DFT results

Compound	System	Method	Remark	Result
clean Si(001)-2x1, rebonded SB-stepped	reaction C2H4(g) → C2H4* (addition to dangling bonds; one C atom bonds to each site) at the two atoms of the upper terrace's last dimer (bare Si and bare Si), 4.73 nm² surface cell	RPBE//r2SCAN+rVV10	not checked against measurements; the steps were kept buckled, though a level form with spins is lower in some methods	energy of adsorption before reaction, with negative values for bound states -0.13 eV; overall reaction energy, from the separated reactants to the product -1.64 eV
hydroxylated (101) surface of α-cristobalite SiO2, 4.9 OH nm⁻², all single silanols	reaction O-BCl2* + H2O → O-BCl(OH)* + HCl (co-reactant's ligand exchange; following O-H* + BCl3 → O-BCl2* + HCl; the grafted B is bonded to one O of the surface), 1.63 nm² surface cell	r2SCAN+rVV10	not checked against measurements	energy of adsorption before reaction, with negative values for bound states -0.96 eV; ΔE_rxn from the separated reactants to the separated products -0.50 eV; ΔE_rxn from the separated reactants to the separated products, at the most favourable site found -0.66 eV; reaction energy ΔE, separated reactants → adsorbed products (before desorption) -0.93 eV; desorption energy of the volatile product 0.42 eV